Calculated properties

HSE06 predicts that the (0 0 1) surface plane of RbCON₄H [P1̄] (outermost layer 2 N, subsurface RbN, from the bulk band edges) has a VBM depth below vacuum of 5.78 eV.
r2SCAN gives a disordered solid solution of Zn₀.₇₅Cu₀.₂₅O [P6₃mc] a volume per atom of 11.7 Å³/atom.